Sr2Rh3AgSb4 (space group P-4m2)
functional: r2SCAN
E_f: -0.7 eV/atom